First-principles data

* zinc-blende GaAs (space group F-43m), Sn on Ga's site next to interstitial H, charge +1, spin 1/2, about C3v symmetry, nucleus: Sn with 4 As at 2.60 to 2.95 Å, part of the defect and with the most spin: r²SCAN on HSE06 geometries (remark: this charge is never the stable one; the isotropic part lacks core polarization) isotropic component of the tin-119 hyperfine tensor -3991 MHz, ¹¹⁹Sn dipolar hyperfine coupling T (A∥ = a_iso + 2T) -273 MHz